First-principles data

[HSE] ZnO2 in Pa-3: calculated minimum vertical band gap = 4.584 eV
[TASK] trigonal BeS in P-3m1, in the BeSe lattice: calculated minimum vertical band gap = 5.834 eV